Calculated properties

The recoil ejection of F from the surface of (2×1)-reconstructed Si(100) surface with one H per dimer atom, of which 0.8 per nm² are then replaced with F (F recoil perpendicular to and away from the surface, outermost site, 1 F–Si surface bond, cell area 1.18 nm², 0 K) was studied in r2SCAN (remark: this method missed its lab check on differences between elements' cohesive energies), where its frozen-atom removal energy (to take neutral F far away with every atom frozen) equals 5.82 eV.
Within r2SCAN with HSE06 band edges, Cr at the Ga position (Cr$_{Ga}$) in rhombohedral indium gallium zinc oxide (R3m, no. 160) (remark: a charge may not be stable; the carriers may be the host's own; this method missed its lab check) is found to have a highest stable charge of 3 e.
Within RPBE on r2SCAN geometries, an additional tantalum atom in the amorphous TiSi matrix (relaxed from the largest voids, site-averaged) (remark: not checked against measurements; a learned potential made the glass) is found to have a solution energy (against bulk Ta) of -0.13 eV.
Interstitial W in CoSi2 (Fm-3m) was studied in LAK + defect scattering theory (remark: not checked against measurements), where its residual resistivity in the dilute limit equals 13.2 μΩ cm per at.%.
Within PBEsol on r2SCAN geometries, Co at the Nb position (Co$_{Nb}$) in hexagonal niobium diboride (P6/mmm, no. 191) (remark: not checked against measurements) is found to have a solution energy (against bulk Co and bulk Nb) of 1.95 eV.
NaCl-type ZnO with Mg substituting 8.33% of the cations (cell and ions relaxed to zero stress, single Zn$_{44}$Mg$_{4}$O$_{48}$ SQS cell) was studied in r2SCAN+rVV10 (remark: this method missed its lab check), where its energy relative to the wurtzite phase equals 118.3 meV per formula unit.
OH on clean α-Al$_{2}$O$_{3}$(0001) (0.73 intact molecules per nm²) was studied in r2SCAN+rVV10 (remark: not checked against measurements), where its adsorption energy (negative if bound) equals -2.11 eV.
Within DD-PBE0, N on O's site in amorphous In-Ga-Zn oxide (In:Ga:Zn = 1:2:1) (at an O site originally bonded to Zn at 1.93 Å, Zn at 1.94 Å, Zn at 2.01 Å, Ga at 2.02 Å, Fermi level at the conduction band minimum, against ½N2 and ½O2) (remark: a learned potential made the glass; not checked against measurements, and a related check on crystals missed; one site in one model) is found to have a formation energy (charge +1) of 6.45 eV and a formation energy (charge -1) of 3.73 eV.
Within LDA, perovskite (CaTiO$_{3}$)_8 containing 6 substitutional Zr at Ti positions (single SQS, relaxed to zero stress) (remark: not checked against measurements) is found to have an energy relative to 0.25 perovskite CaTiO3 + 0.75 perovskite CaZrO3 of 60.9 meV per formula unit.
The reaction aniline → NHPh* + H* (by N-H scission) on hydroxylated wurtzite ZnO(0001), with 5.6 bridging OH per nm² (1.08 nm² cell) was studied in ωB97M-V//r2SCAN+rVV10 (remark: not checked against measurements; the polar slab has an unscreened field), where its reaction energy (from the separated reactants to the adsorbed products) equals -1.21 eV.
Within PBEsol, Sn at a substitutional site (Sn$_{Ag}$) in 3C-silver (remark: this method missed its lab check) is found to have a relaxation volume of 6.1 Å³, a slope of the formation energy with tensile biaxial strain in the (111) plane of -51 meV/% and a slope of the formation energy with tensile strain under uniaxial stress along [100] of -7 meV/%.
the gas-phase reaction LaCl3(OMe2) → LaCl3 + Me2O was studied in a collision-limit estimate on ωB97M-V//PBE0-D3(BJ) (remark: not checked against measurements), where its log10 of an upper bound on the high-pressure rate constant in s⁻¹ (200 °C) equals 5.1, its log10 of an upper bound on the high-pressure rate constant in s⁻¹ (300 °C) equals 7.3 and its log10 of an upper bound on the high-pressure rate constant in s⁻¹ (400 °C) equals 8.8.